DFT results

crystal  space group  system  functional  remark  result
tetragonal VRu$_{4}$Ge$_{3}$  I4/mmm  -  PBEsol  -  atomic volume 13.4 Å3/atom
orthorhombic IrF$_{4}$  Fdd2  +0.5% biaxial strain in the (100) plane  PBEsol  -  atomic volume 13.0 Å3/atom
monoclinic InAl$_{7}$P$_{2}$As$_{6}$  Pm  -  HLE17  -  hole conductivity effective mass (directional harmonic mean) 0.304 m_e
tetragonal Zr$_{2}$RuPt$_{3}$Si$_{4}$  P$\bar{4}$m2  at 10 GPa  PBEsol+DMFT  -  calculated energy band gap 0.00 eV
trigonal MoVTe$_{4}$  P$\bar{3}$m1  +2% biaxial strain in the (0001) plane  LDA  -  electronic DOS in a window of about ±0.4 eV centered on the Fermi energy 0.417 states/eV per atom; degree of spin polarisation around E$_{F}$ -10.11 %; maximum atom-resolved spin moment 0.631 μB
orthorhombic VW$_{2}$Si$_{6}$  Immm  +0.8% uniaxial strain along [100]  MACE-MPA-0 (machine-learned potential)  -  strain energy 1.018 meV atom⁻¹; uniaxial stress σ (positive in tension) 3.001 GPa
tetragonal Ba$_{3}$CaAg$_{4}$Se$_{2}$Te$_{2}$F$_{4}$  I4mm  +0.8% biaxial strain in the (001) plane  SevenNet-l3i5 (machine-learned potential)  -  atomic volume 23.8 Å3/atom
triclinic C$_{6}$H$_{16}$O$_{4}$P$_{2}$  P$\bar{1}$  at 4 GPa  optPBE-vdW  doubtful  hole conductivity effective mass (directional harmonic mean) 1.331 m_e
trigonal MnAs$_{2}$Se$_{2}$  P$\bar{3}$m1  -  PBEsol+DMFT  -  long-time d-shell moment in the paramagnet (maximum over sites) 3.150 μB; maximum instantaneous local moment of a d shell 3.417 μB
rhombohedral In$_{3}$Al$_{2}$N$_{2}$P$_{3}$  R3m  -2% biaxial strain in the (0001) plane  HSE06  -  calculated energy band gap 0.00 eV
cubic CuIn$_{4}$  Im$\bar{3}$m  -  LDA  -  E$_{f}$ 0.06 eV per atom
tetragonal CoPtPdSi$_{3}$  P4mm  at 15 GPa  PET-OMat-S (machine-learned potential)  -  atomic volume 12.3 Å3/atom
tetragonal Sr$_{3}$Cu$_{2}$Fe$_{2}$O$_{5}$Se$_{2}$  I4/mmm  -  PBEsol+U  -  magnetic moment 0.71 μB per atom
monoclinic Zr$_{3}$PdNi$_{3}$Bi$_{4}$  Pm  -  PET-OMat-S (machine-learned potential)  -  lowest Γ-point phonon frequency excluding acoustic modes (imaginary reported as negative) 39.31 cm-1
Ca2Si3O8  C2/m  +1% biaxial strain in the (001) plane  PBEsol  -  atomic volume 10.5 Å3/atom
monoclinic Sr$_{2}$MoO$_{5}$  C2  -  CHGNet 0.3.0 (machine-learned potential)  -  G$_{Hill}$ 17.33 GPa; VRH Young's modulus 46.58 GPa; Poisson's ratio (Voigt–Reuss–Hill average) 0.344; polycrystalline longitudinal sound velocity 4.239 km s⁻¹; polycrystalline transverse sound velocity 2.068 km s⁻¹; Θ$_{D}$ (elastic) 264.0 K